Simulation summary

We ran r2SCAN on BaSnSi₂O₆ (Cmcm) and found that its hole eff. mass (a direction) is 3.0 m₀, its hole effective mass along the c axis is 9.1 m₀ and its b-axis hole mass m_h,b is 20 m₀.

We ran r2SCAN+rVV10 on Li₂ScNpCl₈ (P2/m) and found that its hole effective mass along [101] is 1.7 m₀.

When C₁₀H₉ClN₂O₄ (P2₁) is calculated with r2SCAN+rVV10, the b-axis hole mass m_h,b is 2.5 m₀.

When C₂₄H₃₂Cl₂N₈O₂Pt (P1̄) is calculated with r2SCAN+rVV10, the hole effective mass at 12° from [101] is 8.0 m₀ and the m_h* (5° from b) is 20 m₀.

We ran r2SCAN on CuPaBO₅ (C2/c) and found that its hole effective mass along [101] is 3.2 m₀, its b-axis hole mass m_h,b is 3.9 m₀ and its hole effective mass at 2° from [101̄] is 13 m₀.

When K₆Co₂O₇ (P2₁/c) is calculated with r2SCAN+U, the hole effective mass m_h* at 12° from [001] is 10 m₀ and the hole effective mass m_h* at 12° from the (100) normal is 25 m₀.

We ran r2SCAN+rVV10 on Cs3Cd2InBr8 (P-3m1) and found that its m_h* (ab plane) is 1.1 m₀ and its hole effective mass along the c axis is 5.9 m₀.

We ran r2SCAN+U on Sr₃LaFe₂O₈ (Amm2) and found that its b-axis hole mass m_h,b is 2.3 m₀, its hole eff. mass (a direction) is 2.5 m₀ and its hole effective mass along the c axis is 13 m₀.

When RbNa₂ScBr₆ (R3) is calculated with r2SCAN+rVV10, the m_h* (ab plane) is 9.3 m₀ and the hole effective mass along the c axis is 13 m₀.

When AcSeF (P6₃/mmc) is calculated with r2SCAN, the m_h* (ab plane) is 1.2 m₀ and the hole effective mass along the c axis is 0.57 m₀.

We ran r2SCAN on CaCdSnF₆ (P312) and found that its m_h* (ab plane) is 1.6 m₀ and its hole effective mass along the c axis is 2.2 m₀.

We ran r2SCAN+rVV10 on Rb₂AuAsS₄ (P2₁/m) and found that its b-axis hole mass m_h,b is 0.47 m₀, its hole eff. mass (a direction) is 3.1 m₀ and its out-of-plane hole effective mass (⊥ ab) is 23 m₀.

When 12R-lead(II) iodide (R3̄m) is calculated with r2SCAN+rVV10, the m_h* (ab plane) is 1.4 m₀ and the hole effective mass along the c axis is 0.82 m₀.

When DyPaSe4 (C2/m) is calculated with r2SCAN+rVV10, the hole eff. mass (5° from ab-plane normal) is 0.40 m₀, the b-axis hole mass m_h,b is 0.63 m₀ and the m_h* (5° from a) is 1.9 m₀.

When C₆H₁₀Cl₆N₄Sn (P2₁/c) is calculated with r2SCAN+rVV10, the b-axis hole mass m_h,b is 2.7 m₀, the hole effective mass m_h* at 6° from [001] is 3.5 m₀ and the hole effective mass m_h* at 6° from the (100) normal is 13 m₀.

We ran r2SCAN on Ca4Sn3GeN8 (R-3m) and found that its m_h* (ab plane) is 1.1 m₀ and its hole effective mass along the c axis is 0.53 m₀.

We ran r2SCAN+rVV10 on Cs₂SrThSe₄ (P2/m) and found that its b-axis hole mass m_h,b is 0.78 m₀, its hole effective mass at 19° from [101] is 0.96 m₀ and its hole effective mass at 12° from [101̄] is 1.9 m₀.

We ran r2SCAN+rVV10 on Tl₂BaCeSe₄ (P2/m) and found that its out-of-plane hole effective mass (⊥ ab) is 0.48 m₀, its b-axis hole mass m_h,b is 0.67 m₀ and its hole eff. mass (a direction) is 1.5 m₀.

When Ce3CI5 (P-1) is calculated with r2SCAN+U, the m_h* (10° from b) is 0.98 m₀, the hole effective mass at 13° from [101̄] is 4.5 m₀ and the hole effective mass at 25° from [111] is 6.7 m₀.

We ran r2SCAN+rVV10 on MnSnS₄ (P2/m) and found that its hole effective mass along the c axis is 0.40 m₀ and its b-axis hole mass m_h,b is 2.4 m₀.

We ran r2SCAN on SrTaF₆ (R3̄m) and found that its m_h* (ab plane) is 26 m₀.

When MgFeSn2O6 (P1) is calculated with r2SCAN+U, the m_h* (21° from b) is 29 m₀.

We ran r2SCAN+rVV10 on C15H17NO3 (P21) and found that its b-axis hole mass m_h,b is 26 m₀ and its hole effective mass at 16° from [101] is 33 m₀.

We ran r2SCAN on Cu₆GeWSe₈ (P6₃mc) and found that its m_h* (ab plane) is 1.4 m₀ and its hole effective mass along the c axis is 1.3 m₀.